DFT results

- α-cristobalite SiO<sub>2</sub>(101) surface with 4.9 single silanol groups/nm², reaction O-SiH(NMe2)2* + glycol → O-SiH(NMe2)(OCH2CH2OH)* + HNMe2 (co-reactant's ligand exchange; following O-H* + SiH(NMe2)3 → O-SiH(NMe2)2* + HNMe2; the grafted Si is bonded to one O of the surface), simulation box cross-sectional area: 1.63 nm2: RPBE//r2SCAN+rVV10 (remark: not checked against measurements) ΔE<sub>ads</sub> of the pre-reaction complex (negative when bound) -0.32 eV, ΔE<sub>rxn</sub> (separated reactants → separated products) -0.53 eV, energy of reaction ΔE<sub>r</sub> at the most favourable site studied (reactants and products both separated) -0.75 eV, reaction energy from isolated reactants to adsorbed products (before desorption) -0.66 eV, E<sub>des</sub> of the gas-phase product 0.12 eV
- CoCl<sub>2</sub>(10-14) with one added CoCl<sub>2</sub> unit, ligand transfer Cl* + Al(CH3)3 → CH3* + AlCl(CH3)2, which hands CH3 to the added Co atom (originally bonded to 4 Cl), periodic surface cell, 1.49 nm² in area: rev-vdW-DF2//r2SCAN+rVV10 (remark: not checked against measurements) ΔE<sub>ads</sub> before reaction (negative if bound) -1.25 eV, ΔE<sub>rxn</sub> (separated reactants → separated products) -0.06 eV
- five-coordinate site of α-AlF<sub>3</sub>(01-12), ligand transfer F* + Ga(NMe2)3 → NMe2* + GaF(NMe2)2, which hands NMe2 to a top Al atom (originally bonded to 5 F), periodic surface cell, 1.92 nm² in area: r2SCAN+rVV10 (remark: not checked against measurements) ΔE<sub>ads</sub> before reaction (negative if bound) -3.50 eV, reaction energy from the separated reactants to the adsorbed products, before desorption -2.68 eV, reaction energy from the separated reactants to the separated products, in the surface's lowest form found 0.49 eV
- Si(100)-(2×1) surface with every surface dimer terminated by one Cl per atom, etch step (*Si)2(*SiCl)GeCl + Cl(g) → (*Si)(*SiCl)GeCl2 + *Si• (Cl• breaking the Ge-Si back bond, from the Ge side; Ge in place of the reacting Si atom), periodic surface cell, 1.18 nm² in area: RPBE//r2SCAN+rVV10 (remark: not checked against measurements; without the halogen atom's spin-orbit coupling) ΔE<sub>ads</sub> before reaction (negative if bound) -0.14 eV, reaction energy referenced to the separated reactants -0.47 eV
- amorphous Si3N4 with 4.3 NH2 and 4.3 NH per nm², etch step (*N)2SiF2 + HF(g) → (*N)SiF3 + *NH (HF breaking the Si-N back bond, with a neighbouring group of the surface as the proton's relay; once the site has reacted with 1 HF), at the Si that starts bonded to F at 1.59, F at 1.60, N at 1.72 and N at 1.73 Å, whose 1.73 Å bond breaks, 1.16 nm² cell: RPBE//r2SCAN+rVV10 (remark: not checked against measurements; one patch of a glass that a learned potential made; one site of one small amorphous model; the surface is metastable, as it has a lower form) ΔE<sub>ads</sub> prior to reaction (< 0 when bound) -0.40 eV, reaction energy ΔE at the best site identified (product minus isolated reactants) -1.24 eV
- LaF3(0001), ligand transfer F* + Zn(acac)2 → acac* + ZnF(acac), which hands acac to a top La atom (originally bonded to 9 F), 1.33 nm² cell: r2SCAN+rVV10 (remark: not checked against measurements) ΔE<sub>ads</sub> before reaction (negative if bound) -2.00 eV, ΔE<sub>rxn</sub> (separated reactants → separated products) 0.73 eV, reaction energy from the separated reactants to the adsorbed products, before desorption -1.15 eV, desorption energy of the volatile product 1.88 eV, reaction energy from the separated reactants to the separated products, in the surface's lowest form found 0.54 eV
- otherwise H-passivated Ge(001)-2×1 surface, reaction GeCl4(g) → GeCl3* + Cl* (dissociative adsorption; GeCl3 goes to the Sn atom and Cl to the Ge atom) at neighbouring atoms of two dimers in one row (bare Ge and bare Sn), slab model with a 2.56 nm² lateral cell: HSE06-D3(BJ)//r2SCAN+rVV10 (remark: not checked against measurements) adsorption energy of the reactant before it reacts (negative values mean binding) -0.67 eV, energy of reaction, from isolated reactants to product -2.64 eV
- hydroxyl-terminated β-Ga<sub>2</sub>O<sub>3</sub>(010), 5.8 terminal OH and 5.8 bridging OH per nm², reaction O-H* + In(acac)3 → O-In(acac)2* + Hacac (first ligand exchange), slab model with a 1.37 nm² lateral cell: rev-vdW-DF2//r2SCAN+rVV10 (remark: not checked against measurements; a bond of the adsorbed molecule has already changed) adsorption energy of the reactant before it reacts (negative values mean binding) -1.73 eV
- unpassivated Ge(111)-2×2 surface with germanium adatoms, reaction H2S(g) → SH* + H* (dissociative adsorption; SH goes to the Ge adatom and H to the Ge rest atom) at an adatom and the nearest rest atom (bare Ge and bare Ge), slab model with a 1.66 nm² lateral cell: HSE06-D3(BJ)//r2SCAN+rVV10 (remark: not checked against measurements) adsorption energy of the reactant before it reacts (negative values mean binding) -0.38 eV, energy of reaction, from isolated reactants to product -1.24 eV
- CuCl(110), ligand transfer Cl* + BBr3 → Br* + BClBr2, which hands Br to a top Cu atom (originally bonded to 3 Cl), 1.60 nm² cell: ωB97M-V//r2SCAN+rVV10 (remark: not checked against measurements; the whole slab distorted, so it may not be the real surface) ΔE<sub>ads</sub> before reaction (negative if bound) -0.61 eV, reaction energy from the separated reactants to the adsorbed products, before desorption 0.12 eV, reaction energy from the separated reactants to the separated products, in the surface's lowest form found -0.36 eV
- fluorinated rutile SnO2(110), with 9.3 F per nm², ligand transfer F* + AlCl(CH3)2 → Cl* + AlF(CH3)2, which hands Cl to a top Sn atom (originally bonded to 5 O and 1 F), 1.29 nm² cell: r2SCAN+rVV10 (remark: not checked against measurements; its electronic state is in doubt; sensitive to the slab's thickness) ΔE<sub>ads</sub> before reaction (negative if bound) -1.46 eV
- fluorinated α-Al<sub>2</sub>O<sub>3</sub>(0001) with 10.2 F/nm², ligand transfer F* + GaCl3 → Cl* + GaFCl2, which hands Cl to a top Al atom (originally bonded to 2 O and 2 F), periodic surface cell, 1.37 nm² in area: HSE06-D3(BJ)//r2SCAN+rVV10 (remark: not checked against measurements; the starting site has a lower form) ΔE<sub>ads</sub> before reaction (negative if bound) -1.16 eV, ΔE<sub>rxn</sub> (separated reactants → separated products) 0.51 eV, reaction energy from the separated reactants to the adsorbed products, before desorption -0.86 eV, desorption energy of the volatile product 1.37 eV
- (110) surface of MgF<sub>2</sub>, ligand transfer F* + SiCl4 → Cl* + SiFCl3, which hands Cl to a top Mg atom (originally bonded to 5 F), periodic surface cell, 1.58 nm² in area: HSE06-D3(BJ)//r2SCAN+rVV10 (remark: not checked against measurements) ΔE<sub>ads</sub> before reaction (negative if bound) -0.81 eV, reaction energy from the separated reactants to the adsorbed products, before desorption -0.47 eV
- (100) surface of LiF, ligand transfer F* + MoO2Cl2 → Cl* + MoO2FCl, which hands Cl to a top Li atom (originally bonded to 5 F), periodic surface cell, 1.18 nm² in area: r2SCAN+rVV10 (remark: not checked against measurements) ΔE<sub>ads</sub> before reaction (negative if bound) -0.72 eV, ΔE<sub>rxn</sub> (separated reactants → separated products) 0.34 eV
- bare monoclinic HfO<sub>2</sub>(-111), reaction Zr(NMe2)4 → Zr(NMe2)3* + NMe2* (dissociative adsorption), slab model with a 1.31 nm² lateral cell: r2SCAN+rVV10 (remark: not checked against measurements) adsorption energy of the reactant before it reacts (negative values mean binding) -3.87 eV, ΔE<sub>rxn</sub> from the separated reactants to the product, at the most favourable site found -4.21 eV
- hydroxylated bixbyite Y<sub>2</sub>O<sub>3</sub>(111) (3.1 bridging OH nm⁻²), reaction O-H* + ZnEt2 → O-ZnEt* + C2H6 (first ligand exchange), slab model with a 1.94 nm² lateral cell: rev-vdW-DF2//r2SCAN+rVV10 (remark: not checked against measurements) adsorption energy of the reactant before it reacts (negative values mean binding) -1.04 eV, ΔE<sub>rxn</sub> from the separated reactants to the separated products -1.08 eV, reaction energy from separated reactants to adsorbed products, before desorption -1.24 eV, desorption energy of the gas-phase product 0.16 eV